Computed values

InGeF7 (P21) was studied in r2SCAN, where its one-dimensional rms displacement of In atoms at 0 K equals 0.034 angstrom, its one-dimensional rms displacement of Ge atoms at 0 K equals 0.035 angstrom and its one-dimensional rms displacement of F atoms at 0 K equals 0.062 angstrom.

CuCrHfS4 (Cm) was studied in r2SCAN, where its one-dimensional rms displacement of Cu atoms at 0 K equals 0.053 angstrom, its one-dimensional rms displacement of Cr atoms at 0 K equals 0.043 angstrom, its one-dimensional rms displacement of Hf atoms at 0 K equals 0.035 angstrom and its one-dimensional rms displacement of S atoms at 0 K equals 0.048 angstrom.

Within r2SCAN, YAsO3 (R3m) is found to have a one-dimensional rms displacement of Y atoms at 0 K of 0.038 angstrom, a one-dimensional rms displacement of As atoms at 0 K of 0.043 angstrom and a one-dimensional rms displacement of O atoms at 0 K of 0.063 angstrom.

KYO2 (R-3m) was studied in r2SCAN, where its one-dimensional rms displacement of K atoms at 0 K equals 0.057 angstrom, its one-dimensional rms displacement of Y atoms at 0 K equals 0.035 angstrom and its one-dimensional rms displacement of O atoms at 0 K equals 0.057 angstrom.

Nb2V2C3 (C2/m) was studied in r2SCAN, where its one-dimensional rms displacement of Nb atoms at 0 K equals 0.031 angstrom, its one-dimensional rms displacement of V atoms at 0 K equals 0.036 angstrom and its one-dimensional rms displacement of C atoms at 0 K equals 0.050 angstrom.

PbTi2O6 (C2/m) was studied in r2SCAN, where its one-dimensional rms displacement of Pb atoms at 0 K equals 0.031 angstrom, its one-dimensional rms displacement of Ti atoms at 0 K equals 0.039 angstrom and its one-dimensional rms displacement of O atoms at 0 K equals 0.057 angstrom.

Ni5Ge3 (C2/c) was studied in r2SCAN, where its one-dimensional rms displacement of Ni atoms at 0 K equals 0.044 angstrom and its one-dimensional rms displacement of Ge atoms at 0 K equals 0.041 angstrom.

K2ZnO2 (Ibam) was studied in r2SCAN, where its one-dimensional rms displacement of K atoms at 0 K equals 0.064 angstrom, its one-dimensional rms displacement of Zn atoms at 0 K equals 0.047 angstrom and its one-dimensional rms displacement of O atoms at 0 K equals 0.066 angstrom.